O vacancy holding two H in amorphous InGaZnO$_4$ (cooled at 3 K/ps), site-averaged value
functional: r2SCAN + transition-state theory
remark: a learned potential made the glass; not checked against measurements; in r2SCAN it would probably ionise first at some sites
common logarithm of the lowest-barrier rate per second for two H on metal sites combining into H$_2$, q = 0, 100 °C: -1.3
common logarithm of the lowest-barrier rate per second for two H on metal sites combining into H$_2$, q = 0, 250 °C: 2.9
common logarithm of the lowest-barrier rate per second for two H on metal sites combining into H$_2$, q = 0, 400 °C: 5.2